First-principles data

r2SCAN+rVV10 gives amorphous Hf39Zr36La25 oxynitride with 6% N (remark: a learned potential made the glass; this method failed its lab check; its conductivities tend to be low) a Allen-Feldman thermal conductivity (600 K) of 0.922 W/(m K).
r2SCAN+rVV10 gives Sb₅₀Se₃₃As₁₇ glass (remark: a learned potential made the glass; this method failed its lab check; its conductivities tend to be low) a Allen-Feldman thermal conductivity (100 K) of 0.164 W/(m K), a Allen-Feldman thermal conductivity (150 K) of 0.173 W/(m K), a Allen-Feldman thermal conductivity (200 K) of 0.177 W/(m K), a Allen-Feldman thermal conductivity (250 K) of 0.179 W/(m K), a Allen-Feldman thermal conductivity (400 K) of 0.181 W/(m K) and a Allen-Feldman thermal conductivity (500 K) of 0.181 W/(m K).
r2SCAN+rVV10 gives amorphous Hf95La5 oxide (remark: a learned potential made the glass; this method failed its lab check; its conductivities tend to be low) a Allen-Feldman thermal conductivity (100 K) of 0.413 W/(m K), a Allen-Feldman thermal conductivity (150 K) of 0.566 W/(m K), a Allen-Feldman thermal conductivity (200 K) of 0.684 W/(m K), a Allen-Feldman thermal conductivity (250 K) of 0.770 W/(m K), a Allen-Feldman thermal conductivity (400 K) of 0.910 W/(m K) and a Allen-Feldman thermal conductivity (500 K) of 0.953 W/(m K).
r2SCAN+rVV10 predicts that Ge₅₀Se₂₇Te₂₃ glass (remark: a learned potential made the glass; this method failed its lab check; its conductivities tend to be low) has a Allen-Feldman thermal conductivity (100 K) of 0.176 W/(m K), a Allen-Feldman thermal conductivity (150 K) of 0.187 W/(m K), a Allen-Feldman thermal conductivity (200 K) of 0.191 W/(m K), a Allen-Feldman thermal conductivity (250 K) of 0.193 W/(m K), a Allen-Feldman thermal conductivity (400 K) of 0.196 W/(m K) and a Allen-Feldman thermal conductivity (500 K) of 0.197 W/(m K).
r2SCAN+rVV10 gives B₀.₂₇C₀.₂₃N₀.₁₉H₀.₃₁ glass (ρ = 2.721 g/cm³) (remark: a learned potential made the glass; the glass is under strong stress; this method failed its lab check; its conductivities tend to be low) a Allen-Feldman thermal conductivity (600 K) of 2.54 W/(m K).
r2SCAN+rVV10 predicts that amorphous In56Al24Zn20 oxide (remark: a learned potential made the glass; this method failed its lab check; its conductivities tend to be low) has a Allen-Feldman thermal conductivity (600 K) of 0.883 W/(m K).
r2SCAN+rVV10 predicts that TiO₂-Al₂O₃-Nb₂O₅ glass (molar ratio 67.5:20.5:11.9) (remark: a learned potential made the glass; this method failed its lab check; its conductivities tend to be low) has a Allen-Feldman thermal conductivity (600 K) of 1.36 W/(m K).
r2SCAN+rVV10 predicts that ZnO-Ga₂O₃-SnO₂ glass (molar ratio 54.8:19:26.2) (remark: a learned potential made the glass; this method failed its lab check; its conductivities tend to be low) has a Allen-Feldman thermal conductivity (100 K) of 0.464 W/(m K), a Allen-Feldman thermal conductivity (150 K) of 0.610 W/(m K), a Allen-Feldman thermal conductivity (200 K) of 0.708 W/(m K), a Allen-Feldman thermal conductivity (250 K) of 0.776 W/(m K), a Allen-Feldman thermal conductivity (400 K) of 0.882 W/(m K) and a Allen-Feldman thermal conductivity (500 K) of 0.914 W/(m K).
r2SCAN+rVV10 gives Ta₂O₅-La₂O₃-Nb₂O₅ glass (molar ratio 50:25:25) (remark: a learned potential made the glass; this method failed its lab check; its conductivities tend to be low) a Allen-Feldman thermal conductivity (100 K) of 0.356 W/(m K), a Allen-Feldman thermal conductivity (150 K) of 0.472 W/(m K), a Allen-Feldman thermal conductivity (200 K) of 0.556 W/(m K), a Allen-Feldman thermal conductivity (250 K) of 0.617 W/(m K), a Allen-Feldman thermal conductivity (400 K) of 0.720 W/(m K) and a Allen-Feldman thermal conductivity (500 K) of 0.754 W/(m K).
r2SCAN+rVV10 gives SiO₂-B₂O₃-Al₂O₃-GeO₂ glass (molar ratio 60.6:18.7:10.3:10.3) (remark: a learned potential made the glass; this method failed its lab check; its conductivities tend to be low) a Allen-Feldman thermal conductivity (100 K) of 0.382 W/(m K), a Allen-Feldman thermal conductivity (150 K) of 0.521 W/(m K), a Allen-Feldman thermal conductivity (200 K) of 0.616 W/(m K), a Allen-Feldman thermal conductivity (250 K) of 0.686 W/(m K), a Allen-Feldman thermal conductivity (400 K) of 0.810 W/(m K) and a Allen-Feldman thermal conductivity (500 K) of 0.857 W/(m K).
r2SCAN+rVV10 gives C₄₀N₁₁Si₄₉ glass (ρ = 2.613 g/cm³) (remark: a learned potential made the glass; the glass is under strong stress; this method failed its lab check; its conductivities tend to be low) a Allen-Feldman thermal conductivity (100 K) of 0.518 W/(m K), a Allen-Feldman thermal conductivity (150 K) of 0.813 W/(m K), a Allen-Feldman thermal conductivity (200 K) of 1.02 W/(m K), a Allen-Feldman thermal conductivity (250 K) of 1.17 W/(m K), a Allen-Feldman thermal conductivity (400 K) of 1.40 W/(m K) and a Allen-Feldman thermal conductivity (500 K) of 1.47 W/(m K).
r2SCAN+rVV10 predicts that Al₂O₃-SiO₂-La₂O₃ glass (molar ratio 27.6:50.7:21.6) (remark: a learned potential made the glass; this method failed its lab check; its conductivities tend to be low) has a Allen-Feldman thermal conductivity (600 K) of 0.915 W/(m K).
r2SCAN+rVV10 predicts that amorphous Si56H34C10 at 2.097 g/cm³ (remark: a learned potential made the glass; the alloy has partly unmixed; this method failed its lab check; its conductivities tend to be low) has a Allen-Feldman thermal conductivity (100 K) of 0.356 W/(m K), a Allen-Feldman thermal conductivity (150 K) of 0.458 W/(m K), a Allen-Feldman thermal conductivity (200 K) of 0.516 W/(m K), a Allen-Feldman thermal conductivity (250 K) of 0.552 W/(m K), a Allen-Feldman thermal conductivity (400 K) of 0.599 W/(m K) and a Allen-Feldman thermal conductivity (500 K) of 0.612 W/(m K).
r2SCAN+rVV10 predicts that Ta₂O₅-BaO glass (molar ratio 56.2:43.8) (remark: a learned potential made the glass; this method failed its lab check; its conductivities tend to be low) has a Allen-Feldman thermal conductivity (600 K) of 0.626 W/(m K).
r2SCAN+rVV10 gives amorphous Si93Ba7 oxynitride with 40% N (remark: a learned potential made the glass; this method failed its lab check; its conductivities tend to be low) a Allen-Feldman thermal conductivity (600 K) of 1.16 W/(m K).
r2SCAN+rVV10 gives Sb₄₃Te₃₁Ge₂₆ glass (remark: a learned potential made the glass; this method failed its lab check; its conductivities tend to be low) a Allen-Feldman thermal conductivity (600 K) of 0.167 W/(m K).
r2SCAN+rVV10 gives SnO₂-In₂O₃-Ga₂O₃-ZnO glass (molar ratio 68.7:12:8.4:10.8) (remark: a learned potential made the glass; this method failed its lab check; its conductivities tend to be low) a Allen-Feldman thermal conductivity (600 K) of 0.954 W/(m K).
r2SCAN+rVV10 gives Bi₂O₃-Nb₂O₅ glass (molar ratio 59:41) (remark: a learned potential made the glass; this method failed its lab check; its conductivities tend to be low) a Allen-Feldman thermal conductivity (600 K) of 0.669 W/(m K).
r2SCAN+rVV10 predicts that Al₀.₇₇Hf₀.₁₇Sr₀.₀₆O₁.₄N₀.₁₁ glass (remark: a learned potential made the glass; this method failed its lab check; its conductivities tend to be low) has a Allen-Feldman thermal conductivity (100 K) of 0.403 W/(m K), a Allen-Feldman thermal conductivity (150 K) of 0.627 W/(m K), a Allen-Feldman thermal conductivity (200 K) of 0.802 W/(m K), a Allen-Feldman thermal conductivity (250 K) of 0.933 W/(m K), a Allen-Feldman thermal conductivity (400 K) of 1.16 W/(m K) and a Allen-Feldman thermal conductivity (500 K) of 1.23 W/(m K).
r2SCAN+rVV10 gives Se₈₃As₁₇ glass (remark: a learned potential made the glass; this method failed its lab check; its conductivities tend to be low) a Allen-Feldman thermal conductivity (600 K) of 0.144 W/(m K).
r2SCAN+rVV10 predicts that Sn₀.₅₂Zn₀.₄₈O₁.₅₂ glass (remark: a learned potential made the glass; this method failed its lab check; its conductivities tend to be low) has a Allen-Feldman thermal conductivity (100 K) of 0.457 W/(m K), a Allen-Feldman thermal conductivity (150 K) of 0.600 W/(m K), a Allen-Feldman thermal conductivity (200 K) of 0.696 W/(m K), a Allen-Feldman thermal conductivity (250 K) of 0.761 W/(m K), a Allen-Feldman thermal conductivity (400 K) of 0.862 W/(m K) and a Allen-Feldman thermal conductivity (500 K) of 0.892 W/(m K).
r2SCAN+rVV10 gives amorphous Ge31Te69 (remark: a learned potential made the glass; this method failed its lab check; its conductivities tend to be low) a Allen-Feldman thermal conductivity (600 K) of 0.127 W/(m K).
r2SCAN+rVV10 predicts that Se₅₂As₄₈ glass (remark: a learned potential made the glass; this method failed its lab check; its conductivities tend to be low) has a Allen-Feldman thermal conductivity (600 K) of 0.156 W/(m K).
r2SCAN+rVV10 predicts that amorphous N54Si46 at 2.994 g/cm³ (remark: a learned potential made the glass; this method failed its lab check; its conductivities tend to be low) has a Allen-Feldman thermal conductivity (600 K) of 1.80 W/(m K).